Simulation summary

tetragonal Na3AuO2 (P42/mnm) by r2SCAN meta-GGA => magnetization M 0.0 Bohr magnetons per atom
clausthalite (PbSe) by HSEsol => magnetization M 0.0 Bohr magnetons per atom
trigonal TiNb2S6 (P-3m1) by vdW-DF3-opt2 => magnetization M 0.0 Bohr magnetons per atom
monoclinic Y2HfTa2Ge4 (P21/c) by r2SCAN meta-GGA => magnetization M 0.0 Bohr magnetons per atom
Li3MgSiN3 (Pbca) by r2SCAN meta-GGA => magnetization M 0.0 Bohr magnetons per atom
cubic PtCuAu6 (Fm-3m) by r2SCAN meta-GGA => magnetization M 0.0 Bohr magnetons per atom
tetragonal Fe2CoAu (P4/nmm) by r2SCAN meta-GGA (remark: the magnetic order is undecided) => magnetization M 2.0 Bohr magnetons per atom
hexagonal Zr7Nb2N10 (P63/mmc) by GGA-PBEsol => magnetization M 0.0 Bohr magnetons per atom
Ge2Se3S (I212121) by r²SCAN+rVV10 => magnetization M 0.0 Bohr magnetons per atom
hexagonal HgBe3Te4 (P63mc) by r2SCAN meta-GGA => magnetization M 0.0 Bohr magnetons per atom
tetragonal Li2CaGeO4 (I-42m) by r2SCAN meta-GGA => magnetization M 0.0 Bohr magnetons per atom
Ca4PdO5 (I4/m) by r²SCAN+rVV10 => magnetization M 0.0 Bohr magnetons per atom